{"formula": "Sn4S2SeTe", "sg": "Cm, no. 8", "xc": "r2SCAN meta-GGA", "remark": "doubtful", "electron effective mass [m0]": 0.31}
{"formula": "Au8WMo", "sg": "Cmmm, no. 65", "xc": "DFT (PBEsol)", "volume per atom [Å3/atom]": 16.6}
{"formula": "PbSnSeTe", "sg": "Amm2", "case": "+2% biaxial strain in the (010) plane", "xc": "r2SCAN+rVV10", "volume per atom [Å3/atom]": 30.9}
{"formula": "Hf3S2SeTe3", "sg": "R3, no. 146", "xc": "HISS", "calculated Eg [eV]": 0.54}
{"formula": "RuCoIr8", "sg": "P4/m, no. 83", "xc": "MACE-MPA-0 (machine-learned potential)", "heat of formation [eV/atom]": 0.00}
{"formula": "NiCrV4", "sg": "P4/mmm, no. 123", "xc": "HSEsol", "remark": "without LO-TO splitting", "highest phonon wavenumber at q = 0 (without LO–TO splitting) [cm-1]": 346}
{"formula": "Rb2TeO2F4", "sg": "I4/m", "xc": "SevenNet-l3i5 (machine-learned potential)", "remark": "without LO-TO splitting", "highest phonon wavenumber at q = 0 (without LO–TO splitting) [cm-1]": 790}
{"formula": "WSi2C3", "sg": "Imm2, no. 44", "case": "under uniaxial strain of -0.75% in the [001] direction", "xc": "DFT (PBEsol)", "density of states within about 0.2 eV of the Fermi energy [states/eV per atom]": 0.488, "strain energy Es [meV per atom]": 0.474, "uniaxial stress (+ tensile, − compressive) [GPa]": -1.713}
{"formula": "IO2F", "sg": "Cc, no. 9", "case": "+1% (010) biaxial strain", "xc": "rVV10", "remark": "without LO-TO splitting", "highest phonon wavenumber at q = 0 (without LO–TO splitting) [cm-1]": 818}
{"formula": "Sc3Cu3SiSe8", "sg": "P-4, no. 81", "case": "-3.6% (001) biaxial strain", "xc": "r2SCANh", "calculated Eg [eV]": 2.06}
{"formula": "Ru3RhAl4", "sg": "Cmmm", "xc": "DFT-LDA", "heat of formation [eV/atom]": -0.77}
{"formula": "ZnMgO2", "sg": "P4/mmm, no. 123", "case": "P = 10 GPa", "xc": "DFT (PBEsol)", "remark": "without LO-TO splitting", "highest phonon wavenumber at q = 0 (without LO–TO splitting) [cm-1]": 539}
{"formula": "NiTi2", "sg": "I4/mmm, no. 139", "case": "+1.2% (001) biaxial strain", "xc": "rMS-RPBEl", "density of states within about 0.2 eV of the Fermi energy [states/eV per atom]": 0.729, "mean Fermi velocity ⟨vF⟩ [10⁵ m/s]": 3.631, "strain energy Es [meV per atom]": 1.479, "mean in-plane normal stress in the tension-positive convention [GPa]": 2.011}
{"formula": "half-Heusler IrHfSb", "xc": "HSE06 hybrid DFT", "remark": "doubtful: it includes the strain energy of another functional's geometry", "heat of formation [eV/atom]": -1.18}
{"formula": "TiBaAs2O8", "sg": "C2/m, no. 12", "xc": "HLE17", "calculated Eg [eV]": 2.55}
{"formula": "AlN", "sg": "Fm-3m, no. 225", "xc": "PBEsol+D3(BJ)", "calculated Eg [eV]": 4.52, "measured": "AlN (wurtzite, P63mc): band gap = 6.1 eV (0 K)"}